First-principles data

Q: What does r²SCAN give for antiperovskite Lu3InN (Pm-3m)?
A: The indium 5p occupation number per atom is 2.5, the occupied In 5p band center relative to the Fermi level is -2.34 eV, the nitrogen 2p occupation number per atom is 4.1 and the occupied N 2p band center relative to the Fermi level is -4.68 eV.

Task: estimate the r²SCAN result for Ni1 Pt2 Zn1 (Pmmm).
Answer: nickel 3d occupation number per atom 8.7, occupied Ni 3d band center relative to the Fermi level -2.05 eV, platinum 5d occupation number per atom 9.2, occupied Pt 5d band center relative to the Fermi level -3.43 eV, zinc 3d occupation number per atom 10 and occupied Zn 3d band center relative to the Fermi level -7.31 eV

Task: estimate the r²SCAN result for johachidolite CaAlB<sub>3</sub>O<sub>7</sub>.
Answer: aluminum 3p occupation number per atom 0.7, aluminum 3p band centre (filled states only, valence band top at zero) -4.12 eV, boron 2p occupation number per atom 1.1, boron 2p band centre (filled states only, valence band top at zero) -5.34 eV, oxygen 2p occupation number per atom 5.0 and oxygen 2p band centre (filled states only, valence band top at zero) -3.03 eV

Q: What does r²SCAN give for Pt6 Ru1 Ta2 (C2/m)?
A: The tantalum 5d occupation number per atom is 3.8, the occupied Ta 5d band center relative to the Fermi level is -3.62 eV, the ruthenium 4d occupation number per atom is 7.3, the occupied Ru 4d band center relative to the Fermi level is -2.79 eV, the platinum 5d occupation number per atom is 8.9 and the occupied Pt 5d band center relative to the Fermi level is -3.84 eV.

Task: estimate the r²SCAN result for Cs3 Ga3 O16 V4 (P-1).
Answer: vanadium 3d occupation number per atom 2.9, vanadium 3d band centre (filled states only, valence band top at zero) -3.19 eV, oxygen 2p occupation number per atom 4.8 and oxygen 2p band centre (filled states only, valence band top at zero) -2.25 eV

Task: estimate the r²SCAN result for ZrTi2Au (Ama2).
Answer: zirconium 4d occupation number per atom 3.3, occupied Zr 4d band center relative to the Fermi level -1.65 eV, titanium 3d occupation number per atom 2.9, occupied Ti 3d band center relative to the Fermi level -1.13 eV, gold 5d occupation number per atom 9.4 and occupied Au 5d band center relative to the Fermi level -5.40 eV

Task: estimate the r²SCAN result for Cu1 Hf4 Si4 (C2/m).
Answer: hafnium 5d occupation number per atom 3.3, occupied Hf 5d band center relative to the Fermi level -2.47 eV, copper 3d occupation number per atom 9.6, occupied Cu 3d band center relative to the Fermi level -3.96 eV, silicon 3p occupation number per atom 3.0 and occupied Si 3p band center relative to the Fermi level -3.97 eV

Q: What does r²SCAN give for Ca2AgAu2Zn (Ibam)?
A: The silver 4d occupation number per atom is 9.9, the occupied Ag 4d band center relative to the Fermi level is -4.96 eV, the gold 5d occupation number per atom is 9.8, the occupied Au 5d band center relative to the Fermi level is -4.84 eV, the zinc 3d occupation number per atom is 10 and the occupied Zn 3d band center relative to the Fermi level is -7.62 eV.